Simulation summary

amorphous In-Ga-Zn oxide (In:Ga:Zn = 3:1:2), O atom (bonded to 3 In and 1 Zn; 3.17 Å from the defect) at interstitial H (charge -1; as H on metal; nearest metals In at 1.8 Å, In at 2.1 Å, Zn at 2.6 Å, Ga at 3.1 Å and In at 3.2 Å) by HSE06 on r2SCAN geometries (remark: such values missed their lab check; a learned potential made the glass; usually not the lowest form at this charge) => NQCC C_Q for ¹⁷O -2.30 MHz
amorphous InGaZnO₄ quenched at 270 K/ps, O atom (bonded to 2 In, 1 Ga and 1 Zn; 3.94 Å from the defect) at interstitial H (charge -1; as a hydroxyl; nearest metals Zn at 2.5 Å, In at 2.7 Å, Ga at 2.9 Å, In at 3.0 Å and In at 3.0 Å) by r2SCAN (remark: such values missed their lab check; a learned potential made the glass; it may ionize in a larger cell; metals trap two of the electrons, and in HSE06 such forms are almost never as stable as charge +1) => NQCC C_Q for ¹⁷O 3.12 MHz, EFG tensor asymmetry 0.23
amorphous Ga2O3, O atom (bonded to 3 Ga; 2.70 Å from the defect) at an O vacancy holding one H (charge -1; as H on metal; the missing O was bonded to 3 Ga; nearest metals Ga at 1.3 Å, Ga at 1.6 Å, Ga at 2.6 Å, Ga at 3.5 Å and Ga at 3.5 Å) by r2SCAN (remark: such values missed their lab check; a learned potential made the glass; metals trap two of the electrons, and in HSE06 such forms are almost never as stable as charge +1) => NQCC C_Q for ¹⁷O 5.07 MHz, EFG tensor asymmetry 0.42
amorphous multicomponent oxide with In, Ga and Zn cations in a mole ratio of 2:2:1, O atom (bonded to 1 Ga and 2 Zn at 1.82 to 1.94 Å), sample 8, generated by quenching, no defect introduced by HSE06 on r2SCAN geometries (remark: such values missed their lab check; a learned potential made the glass) => NQCC C_Q for ¹⁷O 4.86 MHz
amorphous In-Ga-Zn oxide (In:Ga:Zn = 4:2:3), O atom (bonded to 3 In and 1 Zn; 3.37 Å from the defect) at an O vacancy (charge 0; the missing O was bonded to 3 In and 1 Zn; nearest metals In at 1.7 Å, In at 2.1 Å, Zn at 2.4 Å, In at 2.7 Å and Zn at 3.1 Å) by r2SCAN (remark: such values missed their lab check; a learned potential made the glass; it may ionize in a larger cell) => NQCC C_Q for ¹⁷O 2.73 MHz, EFG tensor asymmetry 0.63
non-crystalline In₂O₃, O atom (bonded to 4 In; 2.99 Å from the defect) at interstitial H (charge -1; as H on metal; nearest metals In at 1.9 Å, In at 2.0 Å, In at 2.8 Å, In at 2.8 Å and In at 3.3 Å) by LAK on r2SCAN geometries (remark: such values missed their lab check; a learned potential made the glass; usually not the lowest form at this charge) => NQCC C_Q for ¹⁷O 1.23 MHz
a-InGaO (In:Ga = 3:1), O atom (bonded to 3 In and 1 Ga at 2.09 to 2.13 Å), sample 1, generated by quenching, no defect introduced by r2SCAN (remark: such values missed their lab check; a learned potential made the glass) => NQCC C_Q for ¹⁷O 1.71 MHz, EFG tensor asymmetry 0.45
amorphous multicomponent oxide with In, Ga and Zn cations in a mole ratio of 1:1:2, O atom (bonded to 1 Ga and 2 Zn at 1.82 to 1.93 Å), sample 2, generated by quenching, no defect introduced by r2SCAN with semicore states (remark: such values missed their lab check; a learned potential made the glass) => NQCC C_Q for ¹⁷O 3.62 MHz
amorphous multicomponent oxide with In, Ga and Zn cations in a mole ratio of 1:1:4, O atom (bonded to 2 Ga and 1 Zn; 3.23 Å from the defect) at an O vacancy (charge +2; the missing O was bonded to 1 Ga and 3 Zn; nearest metals Zn at 2.2 Å, Zn at 2.4 Å, Ga at 2.4 Å, Zn at 2.6 Å and Ga at 3.1 Å) by HSE06 on r2SCAN geometries (remark: such values missed their lab check; a learned potential made the glass) => NQCC C_Q for ¹⁷O 4.17 MHz
amorphous multicomponent oxide with In, Ga and Zn cations in a mole ratio of 1:3:2, O atom (bonded to 2 Ga and 1 Zn at 1.85 to 1.92 Å) (the 3rd highest in coupling of 3 such), sample 7, generated by quenching, no defect introduced by HSE06 on r2SCAN geometries (remark: such values missed their lab check; a learned potential made the glass) => NQCC C_Q for ¹⁷O 4.10 MHz
a-InGaO (In:Ga = 1:5), O atom (bonded to 1 In and 2 Ga; 2.83 Å from the defect) at an O vacancy holding one H (charge +1; as H on metal; the missing O was bonded to 3 Ga; nearest metals Ga at 1.8 Å, Ga at 1.8 Å, Ga at 2.2 Å, Ga at 3.5 Å and Ga at 3.9 Å) by LAK on r2SCAN geometries (remark: such values missed their lab check; a learned potential made the glass) => NQCC C_Q for ¹⁷O 4.67 MHz
amorphous multicomponent oxide with In, Ga and Zn cations in a mole ratio of 2:1:1, O atom (bonded to 2 In and 1 Zn; 3.33 Å from the defect) at an O vacancy (charge 0; the missing O was bonded to 4 In; nearest metals In at 1.9 Å, In at 2.2 Å, In at 2.6 Å, In at 2.7 Å and Zn at 3.2 Å) by LAK on r2SCAN geometries (remark: such values missed their lab check; a learned potential made the glass) => NQCC C_Q for ¹⁷O 2.62 MHz
amorphous multicomponent oxide with In, Ga and Zn cations in a mole ratio of 5:1:6, O atom (neighbours Ga at 2.02 Å (which has 4 O), Zn at 2.03 Å (4 O), In at 2.14 Å (5 O), In at 2.15 Å (5 O); 2.39 Å from the defect) at an O vacancy (charge 0; the missing O was bonded to 1 In, 1 Ga and 2 Zn; nearest metals Ga at 1.7 Å, In at 1.8 Å, Zn at 1.9 Å, Zn at 2.8 Å and Zn at 2.9 Å) by HSE06 on r2SCAN geometries (remark: such values missed their lab check; a learned potential made the glass) => NQCC C_Q for ¹⁷O 2.50 MHz, EFG tensor asymmetry 0.79